Compound; Symmetry; Functional; Energy of mixing from Zr3SSe5 and Hf3SSe5 in the P31m structure [meV/atom]
Hf5ZrS2Se10; P1; HSE06+D3; 0.430
Hf3Zr3S2Se10; Cm; HSE06+D3; 0.954